First-principles data

| Compound | Case | Functional | Remark | Thermodynamic energy threshold E_thr at 0 K [eV] |
|---|---|---|---|---|
| gas-phase dissociative ionization e⁻ + BMe(NMe2)2 → B(NMe2)2 + CH3⁺ + 2 e⁻ | - | ωB97M-V//ωB97X-D3(BJ) | not checked against measurements | 14.11 |
| gas-phase dissociative electron attachment e⁻ + MoCp(NH2)2 → MoCp(NH2)⁻ + NH2 | - | PBE0-D3(BJ)//ωB97X-D3(BJ) | not checked against measurements; a ground state's spin is unsure | 2.87 |
| gas-phase dissociative electron attachment e⁻ + GeMe3(NMe2) → GeMe2(NMe2)⁻ + CH3 | - | ωB97M-V//ωB97X-D3(BJ) | not checked against measurements | 1.97 |
| gas-phase dissociative electron attachment e⁻ + PdCp(OH) → PdCp + OH⁻ | - | PBE0-D3(BJ)//ωB97X-D3(BJ) | not checked against measurements; a ground state's spin is unsure; a structure keeps a stray imaginary mode | 1.12 |
| the gas-phase dissociative ionization e⁻ + Ru(iPrCp)2 → Ru(iPrCp)⁺ + iPrCp + 2 e⁻ | - | PBE0-D3(BJ)//ωB97X-D3(BJ) | not checked against measurements | 11.38 |
| dissociative electron ionisation of an isolated W(CO)4(N2) molecule into W(CO)3(N2)⁺, neutral CO and 2 outgoing electrons | - | r2SCAN-D4//ωB97X-D3(BJ) | not checked against measurements | 10.26 |
| gas-phase dissociative electron attachment e⁻ + Zr(MeCp)Me → Zr(MeCp)⁻ + CH3 | - | PBE0-D3(BJ)//ωB97X-D3(BJ) | not checked against measurements | 2.34 |
| SnI3 + F⁻ channel of DEA to gaseous SnFI3 | - | CCSD(T)//ωB97X-D3(BJ) | not checked against measurements | 1.19 |
| NiCl(C2H4) + Cl⁻ channel of DEA to gaseous NiCl2(C2H4) | - | ωB97M-V//ωB97X-D3(BJ) | not checked against measurements | -0.91 |
| NH2⁺ + V(NH2)3 + 2e⁻ fragmentation channel of gas-phase V(NH2)4 under electron impact | - | ωB97M-V//ωB97X-D3(BJ) | not checked against measurements | 14.27 |
| the gas-phase dissociative ionization e⁻ + NbO(OMe)3 → Nb(OMe)3⁺ + O + 2 e⁻ | - | B2GP-PLYP-D3(BJ)//ωB97X-D3(BJ) | not checked against measurements | 13.43 |
| gas-phase dissociative electron attachment e⁻ + SiCl(OMe)2 → SiCl(OMe) + OCH3⁻ | - | ωB97M-V//ωB97X-D3(BJ) | not checked against measurements | 1.19 |
| gas-phase dissociative ionization e⁻ + GaBr3(NHMe2) → GaBr2(NHMe2) + Br⁺ + 2 e⁻ | - | B2GP-PLYP-D3(BJ)//ωB97X-D3(BJ) | not checked against measurements | 15.60 |
| gas-phase dissociative electron attachment e⁻ + Rh(allyl)2 → Rh(allyl) + allyl⁻ | - | CCSD(T)//ωB97X-D3(BJ) | not checked against measurements | 2.17 |
| gas-phase dissociative electron attachment e⁻ + SnF4(OMe2) → SnF4⁻ + Me2O | - | B2GP-PLYP-D3(BJ)//ωB97X-D3(BJ) | not checked against measurements | -1.52 |
| formation of the Sn(SH)⁺/SH⁻ ion pair in electron collisions with free Sn(SH)2 molecules | - | PBE0-D3(BJ)//ωB97X-D3(BJ) | not checked against measurements | 7.96 |
| gas-phase ion-pair formation e⁻ + HfCl3(OMe) → HfCl3⁻ + OCH3⁺ (rearranged) + e⁻ | - | r2SCAN-D4//ωB97X-D3(BJ) | not checked against measurements | 11.52 |
| gas-phase dissociative electron attachment e⁻ + Hf(NMe2)2(OH) → Hf(NMe2)(OH)⁻ + NMe2 | - | ωB97M-V//ωB97X-D3(BJ) | not checked against measurements | 3.58 |
| gas-phase dissociative electron attachment e⁻ + BH2(NHMe) → BH2 + NHMe⁻ | - | B2GP-PLYP-D3(BJ)//ωB97X-D3(BJ) | not checked against measurements | 5.43 |
| the gas-phase dissociative ionization e⁻ + CrF → Cr⁺ + F + 2 e⁻ | - | CCSD(T)//ωB97X-D3(BJ) | not checked against measurements | 11.82 |
| fragmentation of gaseous GaH(OH) into GaH and OH⁻ upon electron capture | - | CCSD(T)//ωB97X-D3(BJ) | not checked against measurements | 1.14 |
| reaction CHF2CF2CHF2(g) + e⁻ → CHF2CF2CF2⁻(g) + H(g) | parent molecule: 1,1,2,2,3,3-hexafluoropropane | B2GP-PLYP-D3(BJ)//ωB97X-D3(BJ) | not checked against measurements | 2.46 |
| gas-phase ion-pair formation e⁻ + InHMe2 → InHMe⁺ + CH3⁻ + e⁻ | - | PBE0-D3(BJ)//ωB97X-D3(BJ) | not checked against measurements | 8.92 |
| dissociative electron ionisation of an isolated ReO2F3 molecule giving neutral ReO2F2, F⁺ and 2 outgoing electrons | - | B2GP-PLYP-D3(BJ)//ωB97X-D3(BJ) | not checked against measurements | 21.62 |
| SnCl3 + Br⁻ channel of DEA to gaseous SnCl3Br | - | B2GP-PLYP-D3(BJ)//ωB97X-D3(BJ) | not checked against measurements | -0.23 |
| the gas-phase dissociative electron attachment e⁻ + BMeBr2 → BBr2 + CH3⁻ | - | PBE0-D3(BJ)//ωB97X-D3(BJ) | not checked against measurements | 4.44 |
| reaction MoCl(CO)5(g) + e⁻ → Mo(CO)5⁻(g) + Cl(g) | - | PBE0-D3(BJ)//ωB97X-D3(BJ) | not checked against measurements | 0.57 |
| the gas-phase dissociative ionization e⁻ + InHFCl → InFCl + H⁺ + 2 e⁻ | - | CCSD(T)//ωB97X-D3(BJ) | not checked against measurements | 16.51 |
| reaction NbF3Cl2(g) + e⁻ → NbF2Cl2⁻(g) + F(g) | - | B2GP-PLYP-D3(BJ)//ωB97X-D3(BJ) | not checked against measurements; a ground state's spin is unsure | 3.01 |
| gas-phase ion-pair formation e⁻ + GeMeCl3 → GeMeCl2⁺ + Cl⁻ + e⁻ | - | CCSD(T)//ωB97X-D3(BJ) | not checked against measurements | 8.19 |
| gas-phase dissociative ionization e⁻ + MoCp2(OMe)2 → MoCp(OMe)2 + Cp⁺ + 2 e⁻ | - | r2SCAN-D4//ωB97X-D3(BJ) | not checked against measurements | 10.47 |
| gas-phase dissociative electron attachment e⁻ + Cu(acac) → Cu + acac⁻ | acac: acetylacetonato | B2GP-PLYP-D3(BJ)//ωB97X-D3(BJ) | not checked against measurements | 0.72 |